DFT results

| Formula | System | Method | Remark | Result |
|---|---|---|---|---|
| amorphous oxide of In and Zn in the atomic ratio 1:5 | Zn atom (bonded to 4 O; 1.92 Å from the defect) at an O vacancy (charge +2; the missing O was bonded to 4 Zn; nearest metals Zn at 1.9 Å, Zn at 2.2 Å, Zn at 2.5 Å, Zn at 2.5 Å and Zn at 3.3 Å) | HSE06 on r2SCAN geometries | such values missed their lab check; a learned potential made the glass | ⁶⁷Zn NQCC (C_Q) -18.1 MHz |
| amorphous oxide of Ga and Zn in the atomic ratio 1:2 | Zn atom (bonded to 4 O; to 5 O without the defect; 3.69 Å from the defect) at an O vacancy with one H 2.1 Å away (charge +1; as H on metal; the missing O was bonded to 3 Ga; the metals nearest to the vacant site are Ga at 1.9 Å, Ga at 2.2 Å, Ga at 2.4 Å, Zn at 2.6 Å and Zn at 2.7 Å) | LAK on r2SCAN geometries | such values missed their lab check; a learned potential made the glass | ⁶⁷Zn NQCC (C_Q) 16.9 MHz |
| amorphous oxide of Ga and Zn in the atomic ratio 1:5 | Zn atom (neighbours O at 1.97 and 2.02 Å; H at 1.67 Å; nearest metal Ga at 2.70 Å; 1.67 Å from the defect) at an O vacancy with one H 2.5 Å away (charge -1; as H on metal; the missing O was bonded to 1 Ga and 3 Zn; the metals nearest to the vacant site are Ga at 1.6 Å, Zn at 1.6 Å, Zn at 1.7 Å, Zn at 2.5 Å and Ga at 3.2 Å) | r²SCAN | such values missed their lab check; a learned potential made the glass; metals trap two of the electrons, and in HSE06 such forms are almost never as stable as charge +1 | ⁶⁷Zn NQCC (C_Q) 13.2 MHz; η (EFG) 0.68 |
| amorphous In-Zn oxide (In:Zn = 1:2) | Zn atom (bonded to 4 O; 3.00 Å from the defect) at interstitial H (charge +1; as a hydroxyl; nearest metals Zn at 2.4 Å, Zn at 2.5 Å, Zn at 2.6 Å, In at 2.7 Å and Zn at 3.0 Å) | HSE06 on r2SCAN geometries | such values missed their lab check; a learned potential made the glass | ⁶⁷Zn NQCC (C_Q) 24.8 MHz |
| amorphous indium gallium zinc oxide with an atomic ratio of In:Ga:Zn = 1:3:6 | Zn atom (bonded to 4 O; 3.94 Å from the defect) at interstitial H (charge +1; as a hydroxyl; nearest metals Zn at 2.4 Å, Zn at 2.4 Å, Zn at 2.6 Å, Ga at 2.8 Å and Zn at 2.8 Å) | LAK on r2SCAN geometries | such values missed their lab check; a learned potential made the glass; includes a lasting rearrangement of the glass | ⁶⁷Zn NQCC (C_Q) -19.4 MHz |
| amorphous indium gallium zinc oxide with an atomic ratio of In:Ga:Zn = 1:1:2 | Zn atom (neighbours O at 1.87, 1.87 and 1.92 Å; nearest metal Zn at 2.83 Å; 2.45 Å from the defect) at an O vacancy (charge +2; the missing O was bonded to 2 In, 1 Ga and 1 Zn; nearest metals In at 2.3 Å, Zn at 2.5 Å, Ga at 2.8 Å, In at 2.8 Å and Ga at 3.0 Å) | HSE06 on r2SCAN geometries | such values missed their lab check; a learned potential made the glass | ⁶⁷Zn NQCC (C_Q) 59.7 MHz; η (EFG) 0.11 |
| amorphous indium gallium zinc oxide with an atomic ratio of In:Ga:Zn = 2:1:3 | Zn atom (bonded to 4 O; 3.12 Å from the defect) at an O vacancy holding one H (charge -1; as H on metal; the missing O was bonded to 2 In, 1 Ga and 1 Zn; nearest metals In at 2.0 Å, In at 2.2 Å, Zn at 2.5 Å, Ga at 3.0 Å and Zn at 3.1 Å) | LAK on r2SCAN geometries | such values missed their lab check; a learned potential made the glass; metals trap two of the electrons, and in HSE06 such forms are almost never as stable as charge +1 | ⁶⁷Zn NQCC (C_Q) 30.4 MHz |
| amorphous In-Zn oxide (In:Zn = 1:1) | Zn atom (bonded to 4 O; 3.99 Å from the defect) at interstitial H (charge -1; as H on metal; nearest metals Zn at 1.6 Å, Zn at 1.6 Å, In at 2.9 Å, In at 2.9 Å and In at 3.2 Å) | r²SCAN | such values missed their lab check; a learned potential made the glass; usually not the lowest form at this charge; includes a lasting rearrangement of the glass | ⁶⁷Zn NQCC (C_Q) 24.4 MHz; η (EFG) 0.77 |
| amorphous oxide of Ga and Zn in the atomic ratio 1:1 | Zn atom (bonded to 4 O at 1.86 to 2.12 Å), pristine, quenched model 4 | r2SCAN with semicore states | such values missed their lab check; a learned potential made the glass | ⁶⁷Zn NQCC (C_Q) -28.6 MHz |
| amorphous oxide of In and Zn in the atomic ratio 1:3 | Zn atom (bonded to 4 O; 3.61 Å from the defect) at interstitial H (charge +1; as a hydroxyl; nearest metals Zn at 2.4 Å, Zn at 2.4 Å, Zn at 2.6 Å, In at 2.6 Å and In at 2.9 Å) | HSE06 on r2SCAN geometries | such values missed their lab check; a learned potential made the glass | ⁶⁷Zn NQCC (C_Q) 23.7 MHz |
| amorphous oxide of Ga and Zn in the atomic ratio 2:1 | Zn atom (bonded to 4 O and 1 H; to 4 O without the defect; 1.87 Å from the defect) at an O vacancy with one H 2.5 Å away (charge -1; as H on metal; the missing O was bonded to 2 Ga and 2 Zn; the metals nearest to the vacant site are Zn at 1.6 Å, Ga at 2.1 Å, Ga at 2.2 Å, Zn at 2.4 Å and Ga at 3.6 Å) | LAK on r2SCAN geometries | such values missed their lab check; a learned potential made the glass; metals trap two of the electrons | ⁶⁷Zn NQCC (C_Q) -14.9 MHz |
| amorphous indium gallium zinc oxide with an atomic ratio of In:Ga:Zn = 2:1:2 | Zn atom (bonded to 4 O; 2.53 Å from the defect) at interstitial H (charge -1; as a hydroxyl; nearest metals Zn at 2.5 Å, In at 2.8 Å, In at 3.0 Å, In at 3.1 Å and Zn at 3.2 Å) | LAK on r2SCAN geometries | such values missed their lab check; a learned potential made the glass; metals trap two of the electrons, and in HSE06 such forms are almost never as stable as charge +1 | ⁶⁷Zn NQCC (C_Q) -22.1 MHz |